## amorphous phase of In-Ga-Zn-O with 5:1:6 cation stoichiometry, O atom (bonded to 1 In and 2 Ga; 3.16 Å from the defect) at an O vacancy (charge +2; the missing O was bonded to 2 In and 2 Zn; nearest metals Zn at 2.2 Å, In at 2.2 Å, Zn at 2.6 Å, In at 2.6 Å and Ga at 3.3 Å)
HSE06 on r2SCAN geometries results
remark: such values missed their lab check; a learned potential made the glass
quadrupole coupling C_Q of ¹⁷O: 6.17 MHz

## clean W(110), surface W atom (bonded to H and 10 W, and to O of the adsorbate; 0.1 Å above the adsorbate-free surface's top heavy atom) beside the adsorbed product of the step H2O → OH* + H* (H2O dissociates at a bond to H), at a coverage of 0.88/nm²
r2SCAN ΔSCF on r2SCAN+rVV10 geometries results
remark: its lab check passed, but had no case like this; the product may have lower forms
core-level W 4f7/2 binding energy (from the Fermi level, calibrated to one measured line): 31.41 eV
core-level W 4f7/2 binding-energy shift (relative to the substrate's own line): 0.02 eV
initial-state part of the W 4f7/2 shift (relative to the substrate's own line): 0.25 eV
final-state (screening) part of the W 4f7/2 shift (relative to the substrate's own line): -0.23 eV

## hydroxylated α-Al2O3(0001), with 15.3 bridging OH per nm², reaction O-H* + VCl4 → O-VCl3* + HCl (first ligand exchange), 1.37 nm² cell
transition-state theory on RPBE//r2SCAN+rVV10 results
remark: r2SCAN+rVV10 missed its lab check on barriers; other bonds change too
log10 of the rate of crossing the barrier in s⁻¹ (from the gas at 1 Torr, per free site, 400 °C): -8.6
log10 of the rate constant of crossing the barrier in s⁻¹ (from the adsorbed state, 100 °C): -5.4
log10 of the rate constant of crossing the barrier in s⁻¹ (from the adsorbed state, 200 °C): -1.5
log10 of the rate constant of crossing the barrier in s⁻¹ (from the adsorbed state, 300 °C): 1.0
log10 of the rate constant of crossing the barrier in s⁻¹ (from the adsorbed state, 400 °C): 2.8

## adlayer of atomic Cu on Al/Cu-terminated η2-CuAl(001) (axes b < c < a), slab area 1.23 × 10⁻¹⁴ cm² per cell
rev-vdW-DF2 results
remark: lies above a mixture of thinner and denser layers in rev-vdW-DF2
work function (12.2 per nm²): 4.83 eV
mean Bader charge per adsorbate (12.2 per nm²): -0.35 e
work function (14.6 per nm²): 4.78 eV
mean Bader charge per adsorbate (14.6 per nm²): -0.31 e
work function (16.2 per nm²): 4.68 eV
mean Bader charge per adsorbate (16.2 per nm²): -0.29 e

## amorphous phase of In-Ga-Zn-O with 5:1:3 cation stoichiometry, O atom (bonded to 2 In and 1 Ga; 3.07 Å from the defect) at an O vacancy (charge 0; the missing O was bonded to 4 In; nearest metals In at 1.8 Å, In at 1.9 Å, In at 1.9 Å, In at 3.6 Å and In at 3.7 Å)
r²SCAN results
remark: such values missed their lab check; a learned potential made the glass
quadrupole coupling C_Q of ¹⁷O: 4.67 MHz
field-gradient asymmetry η: 0.36

## wurtzite AlN (P63mc), Ge on Al's site next to Si on Al's site, charge -1, spin 1/2, about Cs symmetry, nucleus: N with 1 Si at 1.68 Å and 2 Al at 1.84 Å, 2.62 Å from the atom with the most spin
HSE06 results
remark: this charge is never the stable one
net p spin on the atom (in its PAW sphere): 0.045 electrons

## WO2Cl2* → WO2Cl* + Cl* step on Si-terminated t-WSi2(112) at a N(CH3)2 precoverage of 4.0 nm⁻², slab area 1.24 × 10⁻¹⁴ cm² per cell
harmonic transition-state theory on r2SCAN+rVV10//rev-vdW-DF2 results
remark: the same calculation in rev-vdW-DF2 missed its lab check on clean surfaces' barriers; the saddle has no imaginary mode on a rigid slab; the surface itself rearranges; the layer rearranges into a higher form than its reference, and a lower one may exist; any barrier to entering the layer is left out; may be too fast, as any rise to the separated fragments isn't counted
log10 of the reaction probability per collision from the gas (300 °C, if the layer doesn't block it): 0.0

## one B atom on free-standing pristine monolayer 1H-MoS2, at the transition state for passing through
rev-vdW-DF2 on r2SCAN+rVV10 geometries results
remark: the top may be in a higher spin state; the top is a crossing of two spin states, not a saddle
net spin moment: 1 μB

## the reaction CH3N(CH)CH2CN(CH)CH3* → CH3N(C)CH2CN(CH)CH3* + H* on Co(0001)
harmonic transition-state theory on optB88-vdW//rev-vdW-DF2 results
remark: the same calculation in rev-vdW-DF2 missed its lab check on barriers; the program warned about an electronic state
log10 of the forward rate constant in s⁻¹ (200 °C): 12.6
log10 of the forward rate constant in s⁻¹ (300 °C): 12.8
log10 of the forward rate constant in s⁻¹ (400 °C): 13.0
log10 of the backward rate constant in s⁻¹ (300 °C, per site at unit coverages): 7.4

## bare monoclinic ZrO2(001), surface Zr atom (bonded to 6 O, and to S of the adsorbate; 1.1 Å below the adsorbate-free surface's top heavy atom) beside reacted EtSH (split into C2H5S (on Zr) and H (on O)), coverage 0.93 per nm²
r2SCAN+rVV10 results
remark: the surface is metastable, as it has a lower form; other products may be lower
shortest bond length Zr-O: 2.04 Å
longest bond length Zr-O: 2.44 Å
bond length Zr-S (to the adsorbate): 2.71 Å

## near-interface V_O–N defect in the o-Hf0.5Zr0.5O2(100)/a-Al2O3 stack, 0.7 angstroms inside the Al2O3 (amorphous) from interface 1
HSE06 results
remark: one site in one model
net spin moment (charge state +3): 2 μB
length of the N atom's shortest bond, to O (charge state +3): 1.246 Å
intrinsic atomic orbital (IAO) charge of the N atom (charge state +3): -0.05 e
largest Hirshfeld spin of one atom, on N (charge state +3): 1.13 μB

## H2 on Al/Ir-terminated IrAl(110) with 8.8 preadsorbed Cl atoms/nm², slab area 1.02 × 10⁻¹⁴ cm² per cell
optB88-vdW//rev-vdW-DF2 results
remark: the same calculation in rev-vdW-DF2 missed its lab check on clean surfaces; it may split as it lands
change in adsorption energy from the clean surface (positive if weaker): -0.01 eV

## amorphous phase of In-Ga-Zn-O with 3:2:1 cation stoichiometry, O atom (bonded to 3 In and 1 Zn; 3.24 Å from the defect) at an O vacancy holding one H (charge +1; as H on metal; the missing O was bonded to 1 In, 1 Ga and 1 Zn; nearest metals Ga at 1.8 Å, Zn at 1.9 Å, In at 2.3 Å, Ga at 3.2 Å and Ga at 3.5 Å)
HSE06 on r2SCAN geometries results
remark: such values missed their lab check; a learned potential made the glass
quadrupole coupling C_Q of ¹⁷O: 3.22 MHz

## α-cristobalite SiO2(101) with single silanols (one OH per surface Si) at 4.9 per nm², reaction O-Zr(NMe2)3* + O3 → O-Zr(NMe2)2(NMeCH2-OOOH)* (oxidant's insertion; following O-H* + Zr(NMe2)4 → O-Zr(NMe2)3* + HNMe2; the grafted Zr is bonded to one O and one OH of the surface), slab model with a 1.63 nm² lateral cell
transition-state theory on HSE06-D3(BJ)//r2SCAN+rVV10 results
remark: not checked against measurements; a higher saddle may lie on the way; a lower path may exist; a spin crossing wasn't calculated; an electron probably moves on adsorption; its electronic state is in doubt; one determinant describes ozone poorly; other bonds change too; the starting surface has a lower form; the surface has already gained unpaired spins
log10 of the rate constant of crossing the barrier in s⁻¹ (from the adsorbed state, 100 °C): 0.0
log10 of the rate constant of crossing the barrier in s⁻¹ (from the adsorbed state, 200 °C): 2.8
log10 of the rate constant of crossing the barrier in s⁻¹ (from the adsorbed state, 300 °C): 4.6
log10 of the rate constant of crossing the barrier in s⁻¹ (from the adsorbed state, 400 °C): 5.9

## clean (100) surface of TiN, adsorbed product of the step WF6 → WF5* + F*, at a coverage of 0.86/nm²
r2SCAN on r2SCAN+rVV10 geometries results
remark: the program warned about the relaxation's electronic state; the product may have lower forms
work function with the adsorbate: 4.83 eV

## tetragonal Ru2Al3 (I4/mmm), Cu_{Al} defect, lowest of the nonequivalent sites, elemental-reference or zero-vacancy-energy bounds for the rich limits, equilibrium with other compounds disregarded
PBEsol on r2SCAN geometries results
remark: not checked against measurements
solution energy (Ru-rich, Cu from bulk Cu): 0.54 eV
solution energy (Al-rich, Cu from bulk Cu): 1.66 eV

## CH3OH on (211)-oriented iridium with a preadsorbed MeCp density of 1.6 × 10¹⁴ cm⁻², slab area 1.82 × 10⁻¹⁴ cm² per cell
r2SCAN+rVV10//rev-vdW-DF2 results
remark: the same calculation in rev-vdW-DF2 missed its lab check on clean surfaces; the clean surface's cell may differ in width
change in adsorption energy from the clean surface (positive if weaker): 0.14 eV

## reaction MoCp2Cl2* → MoCp2Cl* + Cl* on Mo(110) precovered with 24.0 B per nm², slab area 1.75 × 10⁻¹⁴ cm² per cell
harmonic transition-state theory on rev-vdW-DF2 results
remark: this method missed its lab check on clean surfaces' barriers; the search may have missed a lower arrangement of the layer; may be too fast, as any rise to the separated fragments isn't counted
log10 of the forward rate constant in s⁻¹ (200 °C): 9.4
log10 of the forward rate constant in s⁻¹ (300 °C): 10.0
log10 of the forward rate constant in s⁻¹ (400 °C): 10.5
log10 of the reaction probability per collision from the gas (300 °C): 0.0

## post-abstraction complex for In(CH3)3 + NH2 → In(CH2)(CH3)2 + NH3 (gas phase), doublet state
PBE0-D3(BJ)//ωB97X-D3(BJ) results
remark: not checked against measurements
enthalpy at 298 K relative to the separated reactants: -86.3 kJ/mol

## the reaction SiH3CH3* → SiH2CH3* + H* on Si-terminated NbSi2(10-12) precovered with 9.1 Cl per nm², 1.53 nm² cell
harmonic transition-state theory on rev-vdW-DF2 results
remark: this method missed its lab check on clean surfaces' barriers; the layer has a lower arrangement that the search missed; the surface itself rearranges; the layer rearranges into a higher form than its reference, and a lower one may exist; the search may have missed a lower arrangement of the layer; may include a further rebuilding of the surface; the barrier may be far too high, as the top wasn't joined to the reactant; getting through the layer probably has a higher barrier; no saddle, as the path falls straight to the products
log10 of the reaction probability per collision from the gas (300 °C, if the layer doesn't block it): -4.8

## H abstraction from adsorbed AlH3(N(CH3)3) to give adsorbed AlH2(N(CH3)3) and adsorbed H on Ru(0001) with 9.8 O nm⁻² preadsorbed, slab area 1.02 × 10⁻¹⁴ cm² per cell
optB88-vdW//rev-vdW-DF2 results
remark: the same calculation in rev-vdW-DF2 missed its lab check on clean surfaces' barriers; the layer rearranges into a higher form than its reference, and a lower one may exist
energy of the transition state less that on the clean surface, both relative to the gas: 0.85 eV

## 4H-SiC (P63mc), B on C's site next to Mg on Si's site, 4H polytype, charge 0, spin 1/2, on the hexagonal site of Si and the quasi-cubic site of C, about C1 symmetry, nucleus: Si with 4 C at 1.86 to 1.88 Å, 1.86 Å from the atom with the most spin
PBEsol on HSE06 geometries results
remark: this charge is never the stable one; the isotropic part lacks core polarization
isotropic ²⁹Si hyperfine coupling a: 12.5 MHz
axial ²⁹Si hyperfine coupling b (A∥ = a + 2b): 0.20 MHz

## 2nd TS of Hf-O scission in HfO2 wet etching (etchant HF, water solvent, cluster model Hf(OH)3-OHf(OH)3), no further explicit waters, etchant at 1 mol/L, a path on which the metal first binds the new group; at this point: H transfer
B3LYP-D4/C-PCM results
Hf-O distance (bond to the leaving group): 2.169 Å
magnitude of the imaginary frequency: 1269 cm-1

## diamond cubic Si (Fd-3m), Zn on Si's site next to interstitial Ni, charge 0, spin 1, about C3v symmetry, nucleus: Si with 4 Si at 2.36 Å, 5.99 Å from the atom with the most spin, mean of 6 alike
HSE06 results
remark: the ground state is unsure; the isotropic part lacks core polarization
isotropic ²⁹Si hyperfine coupling a: -6.72 MHz
axial ²⁹Si hyperfine coupling b (A∥ = a + 2b): -1.32 MHz

## free sheet of graphene, one impact of a neutral 5 eV Cl atom, projectile launched perpendicular to the surface, aimed to miss one top-layer carbon atom by 1.10 Å and another by 1.11 Å, 0 K target, depths taken from the highest host atom, negative above it
r2SCAN molecular dynamics results
remark: one trajectory, not a mean
kinetic energy of the projectile (at 1.3 fs): 6.13 eV
kinetic energy of the projectile (at 12.2 fs): 6.03 eV
kinetic energy of the projectile (at 24.9 fs): 4.03 eV
kinetic energy of the projectile (at 36.4 fs): 0.76 eV
kinetic energy of the projectile (at 54.5 fs): 0.67 eV
kinetic energy of the projectile (at 80.5 fs): 1.37 eV

## a-C:H (36% H) containing one added Mo atom, average of the lowest-energy sites of the cells
PBEsol on r2SCAN geometries results
remark: not checked against measurements; the glass is a bond-switching model; an electronic state is unsure
transition level above valence band (+1/0): 0.01 eV

## wurtzite gallium(III) nitride (P6_3mc), B_{Ga}–Be_{Ga} center, charge state 0, total spin 1/2, point group approx. Cs
HSE06 results
net spin on all the B atoms: -0.01 electrons
net spin on all the Be atoms: 0.01 electrons
net spin on all the Ga atoms: -0.01 electrons
net spin on all the N atoms: 1.01 electrons

## zinc-blende gallium(III) arsenide (F-43m), Si_{As}–V_{As} center, charge +1, spin 1/2, about Cs symmetry, nucleus: Ga with 3 As at 2.45 to 2.46 Å, with the most spin
PBEsol on HSE06 geometries results
remark: this charge is never the stable one
net spin on the atom (in its Voronoi cell): 0.324 electrons

## GaAlAs2:Mg (P-4m2, [Mg] = 6.8×10²⁰ cm⁻³, 6.25% of Ga sites), atomically ordered alloy, neutral dopants on a regular lattice, r2SCAN cell of the dopant-free crystal, SOC off
HSE06 on r2SCAN geometries results
remark: this method missed its lab check
rise of the absorption edge (undoped host with as many holes in rigid bands): 0.254 eV
optical effective mass (undoped host with as many holes in rigid bands): 0.470 m_e
unscreened plasma energy (undoped host with as many holes in rigid bands): 1.42 eV

## wurtzite ZnO (P63mc), Ag on Zn's site next to interstitial Li, charge +1, spin 1/2, about Cs symmetry, nucleus: Zn with 4 O at 1.95 to 1.99 Å, 2.97 Å from the atom with the most spin, mean of 2 alike
PBEsol on HSE06 geometries results
remark: the isotropic part lacks core polarization
isotropic ⁶⁷Zn hyperfine coupling a: -5.19 MHz
axial ⁶⁷Zn hyperfine coupling b (A∥ = a + 2b): -1.25 MHz

## O2 adsorbed on bare zinc-blende ZnS(110), coverage 0.82 per nm², intact
RPBE-D3//r2SCAN+rVV10 results
remark: the same calculation in r2SCAN+rVV10 missed its lab check
adsorption energy (negative if bound): -0.10 eV

## cubic ordered In0.25Al0.75As (P-43m), vanadium substituting for Al, chemically ordered alloy
r²SCAN results
Bader charge of the V atom (defect charge +1): 1.29 e
Bader charge of the V atom (defect charge 0): 1.25 e
Bader charge of the V atom (defect charge -1): 1.11 e